Task: estimate the GGA-PBEsol result for K₅NaMnCl₈ (space group Immm).
Answer: incompressibility 18 GPa